First-principles data

AgNa2O4P (1 0 0) (I-42m), 4.8 Å thick film by PBEsol -> ionization energy 5.2 eV